Simulation summary

1. Tl2ZnSnCl6 [P1]: HSE06 hybrid DFT theoretical smallest valence-to-conduction band separation at the same k-point 3.82 eV, theoretical E_gap with SO coupling 3.62 eV, theoretical minimum direct band gap with spin-orbit coupling 3.64 eV
2. CaY₂Se₃ [#164]: HSE06 hybrid DFT theoretical energy band gap 0.0 eV
3. Nb₂Cr₃Ir [#194]: r2SCAN meta-GGA real permittivity ε′ at 633 nm 1.9, imaginary dielectric function ε_2(633 nm) 32
4. BaCeAuTeSe₂ [#63]: r²SCAN+rVV10 minimum Au–Se interatomic distance 2.63 Å, minimum Au–Te interatomic distance 2.79 Å, minimum Ce–Se interatomic distance 3.02 Å, minimum Ba–Se interatomic distance 3.34 Å